DFT results

Q: What does DD-RSH-CAM give for Zn in an interstitial position in 4H-silicon carbide?
A: The closest zinc–carbon distance, charge state 0 is 1.87 angstrom.

Task: estimate the r2SCAN+rVV10 result for the reaction O-H* + MoOCl4 → O-MoOCl3* + HCl (first ligand exchange) on α-cristobalite SiO$_2$(101) terminated by 4.9 non-geminal single silanol groups per nm² (1.63 nm² cell) (remark: this method missed its lab check on barriers).
Answer: activation energy with respect to the adsorbed reactant 0.60 eV, E$_{TS}$ relative to separated reactants -0.33 eV, reverse reaction barrier relative to the adsorbed product state 0.46 eV and overall activation energy, largest rise from any state to a later one, with desorption included 0.86 eV